Simulation summary

CdMnSSe (P3m1, No. 156), spins ferromagnetic by GGA-PBE => elastic stiffness constant C33 82.47 GPa, elastic stiffness constant C44 13.28 GPa
Hg4SeTe3 (P-43m), -3.6% uniaxial strain along [111] by r²SCAN => energy relative to the unstrained structure 5.869 meV atom⁻¹, uniaxial normal stress (compression negative) -1.572 GPa